Calculated properties

CsK2Ag3C6 [C2/m], on the lattice of RbK2Ag3C6; DFT-PBEsol; theoretical smallest direct gap 2.326 eV
Ga₃N₂P [Cmc2₁]; DFT-HSE06; theoretical smallest direct gap 2.936 eV; hole mass (harmonic mean over directions) 0.433 m_e
Ca3GeO5 [P-43m], -1.5% biaxial strain in the (001) plane, other dimensions held; HSEsol; theoretical smallest direct gap 4.133 eV
ZnBr3 [C2]; DFT-HSE06; theoretical smallest direct gap 3.619 eV; hole mass (harmonic mean over directions) 1.765 m_e
AlAgSiS₄ [C2]; HSEsol; theoretical smallest direct gap 3.188 eV
ordered Cd₀.₇₅Hg₀.₂₅Te [Fmm2], -0.75% uniaxial deformation along [110]; DFT-HSE06; theoretical smallest direct gap 1.057 eV; hole mass (harmonic mean over directions) 0.195 m_e; vs experimental value: Cd0.75Hg0.25Te (alloy, F-43m): optical gap 1.15 eV (film, electrodeposited as x = 0.72, annealed at 300 C with Hg loss, optical absorption)
C₈H₁₂ [C2/c]; GLLB-SC; theoretical smallest direct gap 9.387 eV
C₁₆H₄Cl₄N₄ [P-1], external pressure of 6 GPa; r2SCAN+D3(BJ); theoretical smallest direct gap 1.587 eV
Si₂S₃ [R-3], with the lattice vectors of Ge₂S₃; DFT-HSE06; theoretical smallest direct gap 1.142 eV
C₆H₂F₂N₂O [P2₁2₁2₁]; HSE06+D3(BJ); theoretical smallest direct gap 3.241 eV
cinnabar-type HgSe, strained +1.2% in shear between [11-20] and [1-100]; DD-r2SCANH; theoretical smallest direct gap 1.482 eV; median energy of the optical transitions 4.213 eV; vs experimental value: unstrained HgSe (F-43m): band gap 0.0 eV (zero-gap material)
AgLiTl₂Br₂Cl₂ [Pmm2]; DFT-r2SCAN; theoretical smallest direct gap 2.839 eV
ordered Ti₀.₇₅Zr₀.₂₅O₂ [P-42m]; SCAN+rVV10; theoretical smallest direct gap 2.941 eV
Hf₃SSe₃Te₂ [Cm], -1.5% uniaxial deformation along [010]; DFT-HSE06 (remark: doubtful); theoretical smallest direct gap 0.447 eV
C16H4F6P2Se2 [P-1]; rVV10 (remark: doubtful: the cell isn't fully relaxed); theoretical smallest direct gap 1.444 eV
Y₂NbVO₈ (yttrium niobium vanadium oxide) [I-4m2], (110) biaxial strain, ε = -0.5%; DFT-HSE06; theoretical smallest direct gap 5.054 eV; energy relative to the unstrained cell 0.463 meV/atom; mean in-plane stress, positive in tension -0.949 GPa